Computed values

crystal, case, functional, remark, thermochemical onset at 0 K [eV]
gas-phase dissociative ionization e⁻ + AlPhCl → AlCl + Ph⁺ + 2 e⁻, -, r2SCAN-D4//ωB97X-D3(BJ), not checked against measurements, 10.24
gas-phase ion-pair formation e⁻ + Zr(OiPr)4 → Zr(OiPr)3⁺ + OiPr⁻ + e⁻, -, B2GP-PLYP-D3(BJ)//ωB97X-D3(BJ), not checked against measurements, 8.82
the gas-phase dissociative ionization e⁻ + MoCpH(CO)3 → MoH(CO)3 + Cp⁺ + 2 e⁻, -, PBE0-D3(BJ)//ωB97X-D3(BJ), not checked against measurements, 13.19
gas-phase ion-pair formation e⁻ + Si(NMe2)2(OMe) → Si(NMe2)(OMe)⁺ + NMe2⁻ + e⁻, -, B2GP-PLYP-D3(BJ)//ωB97X-D3(BJ), not checked against measurements, 9.36
the gas-phase dissociative electron attachment e⁻ + NC4H8 → C4H7N (SMILES C1=NCCC1) + H⁻, parent molecule: the neutral radical of the pyrrolidino ligand, CCSD(T)//ωB97X-D3(BJ), not checked against measurements, 0.50
gas-phase dissociative ionization e⁻ + InMe(nPr) → In(nPr) + CH3⁺ + 2 e⁻, -, PBE0-D3(BJ)//ωB97X-D3(BJ), not checked against measurements, 11.17
the gas-phase dissociative ionization e⁻ + P(SiH3)2 → P(SiH3) + SiH3⁺ + 2 e⁻, -, B2GP-PLYP-D3(BJ)//ωB97X-D3(BJ), not checked against measurements, 10.90
gas-phase dissociative ionization e⁻ + SiEtCl → SiCl⁺ + C2H5 + 2 e⁻, -, r2SCAN-D4//ωB97X-D3(BJ), not checked against measurements, 10.16
the gas-phase dissociative electron attachment e⁻ + Si(GeH3)F3 → Si(GeH3)F2⁻ + F, -, r2SCAN-D4//ωB97X-D3(BJ), not checked against measurements, 4.70
electron-impact cracking of B(CF3)Cl2 gas to BCl2⁺ + CF3 + 2e⁻, -, ωB97M-V//ωB97X-D3(BJ), not checked against measurements, 11.61
gas-phase dissociative ionization e⁻ + SiCpH → SiH⁺ + Cp + 2 e⁻, -, PBE0-D3(BJ)//ωB97X-D3(BJ), not checked against measurements, 11.20
electron-impact dissociative attachment of SbOBr2 gas forming SbBr2 and O⁻, -, ωB97M-V//ωB97X-D3(BJ), not checked against measurements, 1.42